Simulation summary

formula; space group; method; calculated band gap [eV]
CaZr4O9; No. 12; HSE06; 3.46